{"formula": "the reaction MoI3* → MoI2* + I* on Si-terminated tetragonal MoSi2(112)", "xc": "rev-vdW-DF2", "Mo-I distance in the transition state (breaking bond) [Å]": 3.39, "magnitude of the transition state's imaginary frequency (rigid slab) [cm-1]": 20, "net Bader charge on the adsorbate in the transition state [e]": -0.81, "zero-point correction to the forward barrier [eV]": 0.00}